Relaxed structures from a DFT study of these cases:
- tris(methylcyclopentadienyl)yttrium adsorbed on a full inhibitor layer of (dimethylamino)trimethylsilane (bound by SiMe3(NMe2) + H* → SiC3H9* + C2H7N; 2.8 per nm²) on amorphous SiO2 with 4.1 OH per nm²
- the reaction O-H* + Y(MeCp)3 → O-Y(MeCp)2* + MeCpH (Y(MeCp)3 = tris(methylcyclopentadienyl)yttrium) at a full inhibitor layer of (dimethylamino)trimethylsilane (bound by SiMe3(NMe2) + H* → SiC3H9* + C2H7N; 2.8 per nm²) on amorphous SiO2 with 4.1 OH per nm²
- the reaction O-[C3H9Si]* + Y(MeCp)3 → O-Y(MeCp)2* + [C3H9Si]MeCp (Y(MeCp)3 = tris(methylcyclopentadienyl)yttrium) at a full inhibitor layer of (dimethylamino)trimethylsilane (bound by SiMe3(NMe2) + H* → SiC3H9* + C2H7N; 2.8 per nm²) on amorphous SiO2 with 4.1 OH per nm²
- tris(methylcyclopentadienyl)yttrium adsorbed on a full inhibitor layer of (dimethylamino)trimethylsilane (bound by SiMe3(NMe2) + H* → SiC3H9* + C2H7N; 2.8 per nm²), less one molecule per cell, on amorphous SiO2 with 4.1 OH per nm²
- the reaction O-H* + Y(MeCp)3 → O-Y(MeCp)2* + MeCpH (Y(MeCp)3 = tris(methylcyclopentadienyl)yttrium) at a full inhibitor layer of (dimethylamino)trimethylsilane (bound by SiMe3(NMe2) + H* → SiC3H9* + C2H7N; 2.8 per nm²), less one molecule per cell, on amorphous SiO2 with 4.1 OH per nm²
- the reaction O-[C3H9Si]* + Y(MeCp)3 → O-Y(MeCp)2* + [C3H9Si]MeCp (Y(MeCp)3 = tris(methylcyclopentadienyl)yttrium) at a full inhibitor layer of (dimethylamino)trimethylsilane (bound by SiMe3(NMe2) + H* → SiC3H9* + C2H7N; 2.8 per nm²), less one molecule per cell, on amorphous SiO2 with 4.1 OH per nm²

They can include metastable forms and reference structures, such as a clean host or a free molecule. Learned potentials proposed many of the starting structures, and made any amorphous part.

A slab (C24H57O60Si33Y), relaxed in r2SCAN+rVV10 with the first 34 atoms held:
175
Lattice="12.0481 0 0 -0.1842 12.0409 0 0 0 32.5" pbc="T T F"
H 6.495 8.504 6
H 1.397 2.37 6.221
H 5.891 4.253 6.189
H 11.44 11.547 6.236
O 0.269 11.591 6.618
O 0.771 2.226 6.933
O 8.161 3.645 7.092
H 10.633 4.226 7.212
Si 6.606 3.958 7.436
Si 6.571 8.685 7.449
Si 0.771 0.764 7.654
O 7.192 10.182 7.744
H 2.94 4.14 7.884
Si 9.444 3.98 8.027
O 5.941 2.668 8.148
O 7.549 7.546 8.092
O 5.076 8.57 8.086
O 2.237 0.405 8.21
O 6.488 5.182 8.481
O 9.145 0.083 8.704
O 11.695 0.874 8.784
O 9.067 5.368 8.81
O 3.884 10.753 8.875
O 9.703 2.679 8.951
Si 7.654 6.183 8.968
Si 7.948 10.878 9.001
Si 3.326 0.06 9.347
Si 10.2 1.178 9.301
Si 4.285 9.267 9.312
O 8.806 9.659 9.647
O 2.968 8.441 9.835
O 6.863 11.426 10.101
O 5.329 9.28 10.562
O 2.308 11.819 10.685
Si 3.025 4.313 9.322
O 3.082 5.908 9.44
O 4.474 1.158 9.66
Si 5.358 2.511 9.658
O 4.373 3.732 9.996
O 1.79 3.656 10.14
O 7.327 6.444 10.529
Si 2.86 7.019 10.56
O 6.541 2.63 10.768
O 10.326 1.101 10.911
O 1.389 6.751 11.201
Si 9.192 9.475 11.218
O 11.742 3.276 11.549
O 10.661 10.058 11.473
O 4.113 7.047 11.602
O 9.046 3.186 11.73
Si 1.31 3.352 11.658
O 9.009 7.964 11.746
Si 7.103 11.472 11.713
Si 10.456 2.377 11.914
Si 4.97 8.408 11.928
Si 7.609 2.461 11.967
Si 7.675 7.059 11.98
Si 1.968 0.335 12.102
O 7.888 0.874 12.1
O 8.187 10.367 12.099
O 2 1.969 12.186
O 0.249 11.951 12.285
O 6.404 7.939 12.522
O 1.705 4.608 12.641
Si 1.148 6.15 12.692
O 5.869 11.186 12.716
Si 11.372 10.725 12.76
O 3.98 9.275 12.872
O 7.992 5.909 13.068
O 2.659 11.632 13.237
O 11.701 6.113 13.324
O 0.26 9.519 13.282
O 10.682 1.926 13.444
O 7.124 2.895 13.453
O 1.875 7.289 13.606
O 10.319 11.357 13.841
Si 3.311 10.314 13.924
H 4.422 3.143 14.05
Si 1.102 8.57 14.278
Si 5.887 11.294 14.359
Si 10.265 0.792 14.525
H 5.194 4.653 14.568
Si 8.459 5.79 14.621
O 6.171 0.818 14.669
Si 7.312 1.936 14.761
O 9.72 6.791 14.833
O 8.729 1.181 14.926
C 4.51 3.857 14.872
Si 11.304 6.554 14.868
O 2.256 9.523 14.87
O 4.444 10.848 14.914
H 9.96 4.061 15.019
H 3.529 4.3 15.029
O 9.018 4.265 15.071
O 6.983 10.41 15.113
H 1.669 3.311 15.196
H 5.595 7.641 15.33
O 0.014 7.935 15.285
H 2.842 6.338 15.497
O 7.319 5.978 15.697
O 11.17 0.914 15.84
O 11.732 5.431 15.929
H 9.147 9.078 16.034
H 3.734 1.026 16.055
O 6.824 2.758 16.098
C 1.413 3.34 16.259
C 5.473 8.208 16.252
H 4.485 8.671 16.272
H 0.52 2.728 16.384
Si 5.116 3.03 16.418
H 11.264 9.936 16.418
C 2.448 6.275 16.508
Si 6.781 9.504 16.524
H 2.211 2.866 16.827
Si 1.068 5.065 16.836
H 2.147 7.278 16.824
H 0.793 10.64 16.805
C 4.294 1.451 16.888
C 8.491 8.856 16.877
H 8.488 7.776 17.005
H 5.506 7.487 17.074
C 11.804 10.548 17.14
H 5.035 0.724 17.215
Y 7.653 4.549 17.245
H 3.268 5.985 17.167
H 8.697 11.522 17.166
Si 11.22 0.179 17.35
H 3.645 1.636 17.746
H 10.645 3.727 17.739
H 5.283 5.275 17.658
H 8.92 9.304 17.773
H 5.061 10.703 17.838
C 9.445 0.077 17.883
H 8.988 1.069 17.898
C 5.202 4.199 17.877
H 10.193 6.371 17.917
C 6.141 10.563 17.923
H 6.612 11.542 18.013
H 11.815 10.001 18.087
H 1.244 1.188 18.246
H 4.23 4.077 18.417
C 9.897 4.201 18.357
C 9.648 5.599 18.441
C 0.194 1.156 18.543
H 11.905 2.179 18.708
C 0.831 5.216 18.665
H 5.802 3.892 18.768
H 0.461 6.207 18.937
H 6.32 10.04 18.868
H 9.134 11.671 18.871
H 1.833 5.112 19.093
H 7.191 7.458 19.115
C 8.998 3.546 19.226
H 0.198 4.478 19.15
H 8.941 2.486 19.423
C 8.585 5.804 19.355
H 0.156 0.649 19.511
H 2.312 2.672 19.649
C 8.178 4.53 19.821
C 7.98 7.104 19.789
H 8.733 7.892 19.833
H 4.461 1.052 19.867
C 3.271 2.928 20.084
C 4.388 2.077 20.21
H 7.367 4.34 20.508
C 3.583 4.149 20.733
H 7.53 6.996 20.775
C 5.381 2.774 20.929
H 2.91 4.982 20.898
H 6.331 2.364 21.253
C 4.882 4.055 21.263
H 5.435 6.082 21.802
C 5.517 5.057 22.179
H 6.577 4.85 22.35
H 5.045 5.052 23.168

A slab (C12H44O60Si33), relaxed in r2SCAN+rVV10 with the first 34 atoms held:
149
Lattice="12.0481 0 0 -0.1842 12.0409 0 0 0 27.5" pbc="T T F"
H 6.495 8.504 6
H 1.397 2.37 6.221
H 5.891 4.253 6.189
H 11.44 11.547 6.235
O 0.269 11.591 6.618
O 0.771 2.226 6.933
O 8.161 3.645 7.092
H 10.633 4.226 7.212
Si 6.606 3.958 7.436
Si 6.571 8.685 7.449
Si 0.771 0.764 7.654
O 7.192 10.182 7.743
H 2.94 4.14 7.884
Si 9.444 3.98 8.027
O 5.941 2.668 8.148
O 7.549 7.546 8.092
O 5.076 8.57 8.086
O 2.237 0.405 8.21
O 6.488 5.182 8.481
O 9.145 0.083 8.704
O 11.695 0.874 8.784
O 9.067 5.368 8.81
O 3.884 10.753 8.875
O 9.703 2.679 8.951
Si 7.654 6.183 8.968
Si 7.948 10.878 9
Si 3.326 0.06 9.347
Si 10.2 1.178 9.301
Si 4.285 9.267 9.312
O 8.806 9.659 9.647
O 2.968 8.441 9.835
O 6.863 11.426 10.101
O 5.329 9.28 10.562
O 2.308 11.819 10.685
Si 3.022 4.289 9.325
O 3.03 5.886 9.453
O 4.472 1.161 9.665
Si 5.364 2.513 9.659
O 4.387 3.742 9.994
O 1.813 3.564 10.128
O 7.313 6.411 10.529
Si 2.858 7.014 10.563
O 6.554 2.626 10.761
O 10.348 1.104 10.909
Si 9.22 9.483 11.204
O 1.409 6.757 11.254
O 10.683 10.055 11.503
O 11.774 3.262 11.572
O 4.136 7.031 11.577
O 9.054 7.949 11.624
Si 1.345 3.295 11.659
Si 7.12 11.472 11.727
O 9.061 3.182 11.752
Si 10.473 2.373 11.924
Si 7.719 7.081 11.933
Si 4.99 8.385 11.915
Si 7.618 2.459 11.967
Si 1.989 0.277 12.128
O 7.914 0.874 12.076
O 8.193 10.345 12.096
O 1.999 1.908 12.22
O 0.296 11.85 12.384
O 6.438 7.953 12.484
O 1.818 4.554 12.598
Si 1.223 6.072 12.719
Si 11.365 10.658 12.837
O 5.945 11.226 12.829
O 4.034 9.225 12.911
O 8.108 6.042 13.101
O 2.72 11.556 13.224
O 10.704 1.883 13.437
O 7.088 2.887 13.44
O 11.786 5.94 13.359
O 0.161 9.405 13.417
O 1.92 7.202 13.672
O 10.303 11.333 13.884
Si 3.335 10.245 13.956
Si 1.083 8.448 14.344
Si 10.219 0.787 14.521
O 8.51 8.236 14.547
Si 5.894 11.357 14.467
Si 8.417 6.631 14.601
H 7.793 8.881 14.585
Si 7.283 2.012 14.807
O 6.125 0.879 14.859
O 8.681 1.191 14.86
Si 11.456 6.225 14.942
O 2.246 9.451 14.875
H 4.205 3.401 14.965
O 4.461 10.799 14.955
O 9.868 6.147 15.114
H 1.906 0.325 15.251
H 4.795 5.028 15.322
O 0.043 7.695 15.34
O 7.009 10.506 15.288
H 7.228 5.102 15.64
O 7.293 6.068 15.623
C 4.429 4.103 15.775
O 11.037 0.914 15.892
O 0.068 5.138 15.928
H 11.312 10.032 16.039
O 7.049 3.012 16.056
C 1.783 0.666 16.28
H 1.955 1.745 16.281
H 3.485 4.33 16.277
Si 0.096 0.231 16.921
H 2.567 0.194 16.876
H 9.184 8.912 16.893
H 4.704 1.092 17.006
Si 5.665 3.371 16.957
Si 7.152 10.349 16.974
C 11.691 10.431 16.981
H 10.383 2.93 17.18
H 7.741 7.945 17.22
H 0.571 9.906 17.218
H 9.431 4.408 17.326
H 4.989 9.187 17.28
H 8.956 12.011 17.329
H 7.577 0.761 17.444
C 8.228 8.902 17.414
Si 11.802 4.945 17.556
H 4.791 10.908 17.599
C 10.294 3.869 17.728
C 5.469 10.064 17.72
C 7.931 11.885 17.679
C 4.966 1.841 17.752
H 1.652 3.345 17.806
H 10.963 10.17 17.754
H 6.581 5.49 17.895
H 10.558 7.069 17.904
H 0.234 7.302 18.193
H 4.051 2.114 18.287
C 1.308 4.248 18.312
C 6.205 4.547 18.29
H 2.106 4.993 18.25
C 11.452 6.606 18.329
H 5.65 1.394 18.476
H 8.424 8.964 18.49
C 11.874 0.893 18.639
H 0.028 1.958 18.735
H 10.081 3.633 18.774
H 5.592 9.878 18.791
H 7.96 11.787 18.769
H 6.991 4.092 18.898
H 10.847 0.713 18.967
H 5.362 4.767 18.95
H 0.49 0.362 19.327
H 1.162 4.008 19.369
H 11.281 6.488 19.403

A slab (C30H65O60Si33Y), relaxed in r2SCAN+rVV10 with the first 34 atoms held:
189
Lattice="12.0481 0 0 -0.1842 12.0409 0 0 0 32.5" pbc="T T F"
H 6.495 8.504 6
H 1.397 2.37 6.221
H 5.891 4.253 6.189
H 11.44 11.547 6.236
O 0.269 11.591 6.618
O 0.771 2.226 6.933
O 8.161 3.645 7.092
H 10.633 4.226 7.212
Si 6.606 3.958 7.436
Si 6.571 8.685 7.449
Si 0.771 0.764 7.654
O 7.192 10.182 7.744
H 2.94 4.14 7.884
Si 9.444 3.98 8.027
O 5.941 2.668 8.148
O 7.549 7.546 8.092
O 5.076 8.57 8.086
O 2.237 0.405 8.21
O 6.488 5.182 8.481
O 9.145 0.083 8.704
O 11.695 0.874 8.784
O 9.067 5.368 8.81
O 3.884 10.753 8.875
O 9.703 2.679 8.951
Si 7.654 6.183 8.968
Si 7.948 10.878 9.001
Si 3.326 0.06 9.347
Si 10.2 1.178 9.301
Si 4.285 9.267 9.312
O 8.806 9.659 9.647
O 2.968 8.441 9.835
O 6.863 11.426 10.101
O 5.329 9.28 10.562
O 2.308 11.819 10.685
Si 3.01 4.309 9.328
O 2.994 5.901 9.491
O 4.472 1.165 9.668
Si 5.36 2.521 9.659
O 4.376 3.749 9.988
O 1.791 3.594 10.125
O 7.357 6.424 10.542
Si 2.831 7.03 10.608
O 6.559 2.648 10.757
O 10.364 1.118 10.911
Si 9.247 9.502 11.189
O 1.405 6.754 11.358
O 10.708 10.122 11.378
O 11.799 3.278 11.632
O 4.131 7.047 11.599
O 9.089 7.979 11.649
O 9.086 3.18 11.749
Si 1.372 3.333 11.67
Si 7.136 11.464 11.721
Si 10.499 2.372 11.945
Si 7.637 2.466 11.949
Si 4.998 8.398 11.92
Si 7.753 7.102 11.953
Si 2.015 0.338 12.111
O 7.906 0.877 12.064
O 8.236 10.367 12.092
O 2.065 1.959 12.201
O 0.303 11.959 12.34
O 6.451 7.959 12.487
O 1.892 4.562 12.622
Si 11.42 10.702 12.704
O 5.975 11.167 12.82
Si 1.283 6.065 12.851
O 4.028 9.268 12.883
O 8.171 6.088 13.136
O 0.311 9.456 13.126
O 2.756 11.656 13.215
O 7.137 2.886 13.435
O 10.71 1.86 13.46
O -0.07 5.821 13.712
O 1.985 7.268 13.715
O 10.339 11.284 13.787
Si 3.341 10.316 13.91
Si 1.103 8.563 14.215
Si 10.247 0.704 14.494
Si 5.906 11.314 14.454
Si 8.496 6.644 14.652
O 8.533 8.252 14.652
H 7.792 8.871 14.691
O 6.151 0.844 14.784
Si 7.317 1.955 14.765
H 4.27 3.582 14.812
O 2.211 9.578 14.8
O 8.708 1.116 14.852
O 4.456 10.821 14.936
O 9.948 6.205 15.188
Si 11.548 6.418 15.214
O -0.044 8.001 15.184
H 4.983 5.13 15.287
O 6.96 10.453 15.337
H 7.193 5.071 15.466
O 7.372 6.003 15.642
H 1.876 0.073 15.736
C 4.511 4.221 15.668
O 11.085 0.717 15.865
H 2.95 7.071 15.938
H 10.593 9.774 15.916
O 7.018 2.927 16.016
H 0.978 3.896 16.052
H 3.565 4.517 16.126
H 10.595 3.712 16.276
H 2.141 2.636 16.482
O 0.145 5.847 16.547
H 4.429 1.117 16.63
H 0.399 2.36 16.637
H 8.904 3.842 16.732
C 1.192 3.092 16.758
Si 5.613 3.288 16.85
C 1.424 11.888 16.771
C 10.86 10.107 16.916
C 2.97 7.368 16.975
Si 6.933 10.316 17.037
Si 11.627 11.788 17.016
H 9.802 2.385 17.136
C 9.873 3.468 17.054
H 8.683 8.504 17.134
H 1.547 9.071 17.073
H 1.941 10.973 17.053
H 8.794 11.965 17.247
H 7.038 7.884 17.295
H 4.69 9.359 17.334
H 2.013 0.643 17.397
H 11.503 9.353 17.371
C 4.777 1.742 17.453
H 9.951 10.136 17.516
H 4.578 11.104 17.501
H 7.436 0.678 17.58
C 2.244 8.423 17.574
C 7.704 8.711 17.556
C 5.207 10.243 17.71
C 7.829 11.804 17.722
H 4.431 5.951 17.851
H 8.885 6.063 17.882
C 3.731 6.757 17.993
H 5.451 1.146 18.07
H 3.915 1.981 18.079
C 1.244 3.628 18.144
H 6.642 5.218 18.057
H 10.431 6.817 18.059
C 6.233 4.241 18.323
H 3.373 3.989 18.421
C 9.763 6.101 18.537
Y 1.09 6.372 18.47
Si 10.286 4.304 18.647
H 7.796 8.725 18.648
C 11.404 0.388 18.735
H 10.595 1.119 18.726
H 7.035 3.642 18.761
C 2.374 4.009 18.82
H 5.281 10.133 18.797
H 7.993 11.675 18.796
C 2.566 8.46 18.95
C 0.086 3.774 19.087
H 5.48 4.382 19.1
H 0.23 0.816 19.23
C 3.496 7.434 19.217
H 11.773 2.749 19.272
H 10.88 11.594 19.351
H 9.449 6.51 19.496
H 10.624 8.797 19.526
H 2.143 9.137 19.677
H 9.16 2.521 19.996
C 9.383 3.584 20.129
C 2.042 4.419 20.166
C 11.437 8.568 20.202
H 8.44 4.104 20.303
C 0.7 4.278 20.344
H 11.223 6.388 20.526
C 4.219 7.203 20.504
H 4.63 6.193 20.561
C 11.873 7.253 20.567
H 5.064 7.893 20.595
H 2.748 4.774 20.902
H 0.058 10.562 20.892
H 9.972 3.681 21.044
C 0.122 9.483 20.954
H 0.156 4.481 21.254
H 3.568 7.367 21.363
C 0.812 7.418 21.591
C 1.001 8.777 21.816
H 1.304 6.62 22.135
H 2.86 9.809 22.209
C 1.996 9.396 22.743
H 1.555 10.219 23.313
H 2.378 8.666 23.459

A slab (C21H49O60Si32Y), relaxed in r2SCAN+rVV10 with the first 34 atoms held:
163
Lattice="12.0481 0 0 -0.1842 12.0409 0 0 0 32.5" pbc="T T F"
H 6.495 8.504 6
H 1.397 2.37 6.221
H 5.891 4.253 6.189
H 11.44 11.547 6.236
O 0.269 11.591 6.618
O 0.771 2.226 6.933
O 8.161 3.645 7.092
H 10.633 4.226 7.212
Si 6.606 3.958 7.436
Si 6.571 8.685 7.449
Si 0.771 0.764 7.654
O 7.192 10.182 7.744
H 2.94 4.14 7.884
Si 9.444 3.98 8.027
O 5.941 2.668 8.148
O 7.549 7.546 8.092
O 5.076 8.57 8.086
O 2.237 0.405 8.21
O 6.488 5.182 8.481
O 9.145 0.083 8.704
O 11.695 0.874 8.784
O 9.067 5.368 8.81
O 3.884 10.753 8.875
O 9.703 2.679 8.951
Si 7.654 6.183 8.968
Si 7.948 10.878 9.001
Si 3.326 0.06 9.347
Si 10.2 1.178 9.301
Si 4.285 9.267 9.312
O 8.806 9.659 9.647
O 2.968 8.441 9.835
O 6.863 11.426 10.101
O 5.329 9.28 10.562
O 2.308 11.819 10.685
Si 3.016 4.292 9.332
O 2.987 5.886 9.485
O 4.467 1.168 9.666
Si 5.363 2.518 9.659
O 4.392 3.756 9.986
O 1.826 3.555 10.151
O 7.305 6.371 10.541
Si 2.846 7.025 10.59
O 6.555 2.636 10.758
O 10.368 1.098 10.904
Si 9.234 9.473 11.197
O 1.413 6.79 11.326
O 9.054 7.926 11.546
O 10.707 10.007 11.52
O 11.766 3.283 11.561
O 4.138 7.036 11.586
O 9.075 3.183 11.736
Si 1.335 3.297 11.675
Si 7.136 11.471 11.722
Si 10.483 2.371 11.912
Si 7.634 2.454 11.948
Si 7.722 7.088 11.921
Si 4.995 8.392 11.917
O 7.942 0.873 12.03
Si 2.003 0.263 12.138
O 8.211 10.343 12.09
O 1.965 1.896 12.236
O 0.339 11.765 12.414
O 6.448 7.967 12.473
O 1.783 4.558 12.632
Si 1.209 6.084 12.781
O 5.964 11.245 12.828
O 4.042 9.221 12.925
Si 11.389 10.589 12.864
O 8.129 6.153 13.174
O 2.775 11.571 13.222
O 10.743 1.854 13.41
O 7.126 2.865 13.428
O 11.774 6.004 13.443
O 0.143 9.318 13.472
O 1.933 7.187 13.756
O 10.349 11.288 13.905
Si 3.369 10.259 13.968
O 8.878 8.479 14.325
H 5.781 4.611 14.445
Si 1.106 8.441 14.425
Si 10.26 0.754 14.49
H 8.22 9.174 14.478
Si 5.926 11.392 14.467
Si 8.523 6.919 14.576
O 8.7 1.077 14.758
Si 7.361 1.98 14.785
O 6.133 0.916 14.86
O 2.262 9.485 14.892
H 4.28 3.902 14.978
O 4.509 10.793 14.963
H 1.9 0.418 15.145
Si 11.459 6.201 15.052
O 9.857 6.258 15.192
C 5.118 4.524 15.31
H 6.546 6.22 15.341
O 7.091 10.593 15.267
H 4.702 5.502 15.548
O 0.117 7.711 15.52
O 7.282 6.777 15.61
H 1.915 2.086 15.719
H 3.136 6.952 15.822
O 11.036 0.939 15.87
C 1.829 1.042 16.036
O 7.319 2.946 16.061
O 0.088 5.23 16.093
H 2.688 0.804 16.667
Si 6.018 3.725 16.758
H 9.462 9.313 16.801
H -0.037 10.315 16.783
Si 0.233 0.747 16.929
H 4.703 1.637 16.879
C 3.061 6.833 16.892
Si 7.289 10.53 16.951
H 3.143 4.626 17.14
H 8.095 8.235 17.147
H 9.079 0.368 17.314
H 5.26 9.17 17.312
C 8.522 9.216 17.347
H 7.426 0.94 17.497
C 4.974 2.419 17.59
C 3.075 5.605 17.59
H 2.843 8.924 17.619
H 4.906 10.876 17.598
C -0.047 11.047 17.596
C 8.086 0.092 17.67
H 7.528 5.463 17.668
C 5.658 10.096 17.73
H 0.043 3.006 17.829
Y 0.65 6.466 17.801
H 9.514 6.822 17.759
C 2.891 7.866 17.84
H 4.055 2.829 18.013
C 6.677 4.894 18.038
H 11.076 10.901 18.159
C 0.014 2.009 18.276
H 5.907 5.608 18.346
H 0.793 10.825 18.26
H 5.531 1.956 18.409
H 8.735 9.269 18.418
H 10.322 4.415 18.551
C 10.211 6.627 18.556
H 11.108 1.898 18.796
H 5.801 9.94 18.803
H 7.963 11.982 18.754
H 6.996 4.336 18.922
H 0.815 1.938 19.017
C 10.637 5.356 18.978
C 2.941 5.869 18.977
C 2.83 7.274 19.121
C 10.887 7.596 19.343
H 10.767 8.669 19.28
H 2.522 3.929 19.83
C 11.584 5.534 20.018
C 3.04 4.858 20.077
H 2.734 7.8 20.058
H 4.087 4.602 20.268
C 11.717 6.924 20.269
H 0.029 4.747 20.571
H 2.62 5.237 21.009
H 0.738 8.566 21.161
C 0.399 7.559 21.408
H 1.266 6.975 21.719
H 11.787 7.644 22.277

A slab (C27H57O60Si32Y), relaxed in r2SCAN+rVV10 with the first 34 atoms held:
177
Lattice="12.0481 0 0 -0.1842 12.0409 0 0 0 30" pbc="T T F"
H 6.495 8.504 6
H 1.397 2.37 6.221
H 5.891 4.253 6.189
H 11.44 11.547 6.236
O 0.269 11.591 6.618
O 0.771 2.226 6.933
O 8.161 3.645 7.092
H 10.633 4.226 7.212
Si 6.606 3.958 7.436
Si 6.571 8.685 7.449
Si 0.771 0.764 7.654
O 7.192 10.182 7.744
H 2.94 4.14 7.884
Si 9.444 3.98 8.027
O 5.941 2.668 8.148
O 7.549 7.546 8.092
O 5.076 8.57 8.086
O 2.237 0.405 8.21
O 6.488 5.182 8.481
O 9.145 0.083 8.704
O 11.695 0.874 8.784
O 9.067 5.368 8.81
O 3.884 10.753 8.875
O 9.703 2.679 8.951
Si 7.654 6.183 8.968
Si 7.948 10.878 9.001
Si 3.326 0.06 9.346
Si 10.2 1.178 9.301
Si 4.285 9.267 9.312
O 8.806 9.659 9.647
O 2.968 8.441 9.835
O 6.863 11.426 10.101
O 5.329 9.28 10.562
O 2.308 11.819 10.685
Si 3.014 4.303 9.327
O 3.038 5.899 9.455
O 4.471 1.161 9.661
Si 5.357 2.515 9.658
O 4.374 3.741 9.99
O 1.796 3.618 10.148
O 7.288 6.453 10.515
Si 2.86 7.021 10.571
O 6.536 2.636 10.77
O 10.333 1.096 10.906
Si 9.21 9.476 11.211
O 1.414 6.782 11.264
O 11.733 3.274 11.543
O 10.69 10.014 11.495
O 4.138 7.038 11.586
O 9.038 3.185 11.744
Si 1.299 3.327 11.665
O 9.006 7.958 11.704
Si 7.114 11.473 11.721
Si 10.448 2.373 11.911
Si 7.666 7.078 11.944
Si 4.97 8.407 11.919
Si 7.6 2.459 11.974
Si 1.993 0.299 12.127
O 7.901 0.876 12.073
O 8.202 10.364 12.092
O 1.97 1.934 12.198
O 0.304 11.845 12.358
O 6.41 7.969 12.529
O 1.698 4.584 12.642
Si 1.172 6.131 12.736
Si 11.386 10.643 12.813
O 5.918 11.212 12.787
O 3.987 9.26 12.872
O 7.964 5.95 13.052
O 11.707 6.154 13.317
O 2.732 11.625 13.257
O 10.695 1.878 13.417
O 0.211 9.403 13.379
O 7.087 2.864 13.458
O 1.935 7.209 13.7
O 10.315 11.31 13.849
Si 3.35 10.288 13.951
Si 1.133 8.488 14.35
Si 5.931 11.315 14.433
Si 10.236 0.76 14.492
Si 8.323 6.175 14.627
O 9.682 7.062 14.701
O 6.111 0.838 14.821
O 8.691 1.133 14.841
Si 7.285 1.939 14.795
H 1.794 2.119 14.808
H 4.306 3.574 14.763
Si 11.212 6.573 14.834
H 6.634 7.6 14.834
H 5.225 5.078 14.932
O 2.274 9.497 14.877
O 4.514 10.743 14.955
O 7.11 10.5 15.154
H 0.734 3.426 15.369
O 8.711 4.819 15.406
O 7.092 6.934 15.359
O 0.094 7.8 15.389
C 4.659 4.321 15.48
C 1.345 2.581 15.691
H 8.05 4.166 15.724
O 11.087 0.872 15.834
H 3.778 4.808 15.907
H 10.548 4.823 15.933
O 11.371 5.336 15.863
O 7.07 2.9 16.078
H 1.908 11.687 16.2
H 2.164 2.982 16.295
H 9.931 10.098 16.303
H 9.21 8.501 16.503
Si 0.375 1.354 16.689
H 3.664 7.156 16.714
Si 5.683 3.545 16.826
H 1.941 6.776 16.781
Si 7.513 10.294 16.776
C 9.194 9.524 16.871
H 4.423 1.404 16.991
C 1.238 11.894 17.036
H 6.131 8.248 17.167
H 0.631 11.002 17.202
C 2.767 7.217 17.34
H 8.589 0.514 17.353
H 6.831 0.466 17.532
H 2.553 8.281 17.471
H 5.219 9.727 17.517
H 6.859 5.597 17.564
C 6.201 9.251 17.591
C 4.729 2.196 17.678
C 7.564 11.933 17.663
H 2.044 0.004 17.922
H 9.513 9.519 17.917
C 6.346 4.764 18.049
H 3.828 2.644 18.11
H 11.262 3.05 18.074
C 11.801 2.119 18.266
H 11.071 5.894 18.256
H 1.582 4.766 18.426
H 5.29 1.75 18.501
H 5.53 5.179 18.645
C 2.967 6.495 18.634
H 7.045 4.276 18.734
H 6.439 9.143 18.653
H 7.672 11.736 18.734
H 11.128 1.448 18.806
H 11.779 9.521 18.798
H 0.593 2.348 18.927
H 10.112 7.238 18.879
C 2.334 5.279 19.012
H 9.497 5.594 18.98
C 10.404 6.202 19.064
H 2.61 9.692 19.314
H 11.784 11.113 19.536
H 4.531 7.686 19.65
C 3.886 6.821 19.652
C 11.751 10.043 19.759
C 2.869 4.861 20.25
H 10.784 9.835 20.221
H 0.015 4.085 20.276
C 2.2 9.519 20.3
C 11.036 6.047 20.413
C 3.817 5.83 20.659
C 0.828 9.639 20.66
H 2.595 3.972 20.799
Y 1.45 7.039 20.843
C 11.798 4.947 20.868
C 10.915 6.947 21.5
H 10.366 7.877 21.476
H 3.998 9.022 21.516
C 2.932 9.176 21.456
H 4.419 5.792 21.557
C 0.734 9.372 22.04
C 0.121 5.178 22.209
C 2.021 9.057 22.53
C 11.616 6.42 22.605
H 11.87 9.376 22.616
H 0.701 4.512 22.833
H 11.705 6.873 23.582
H 2.271 8.818 23.554
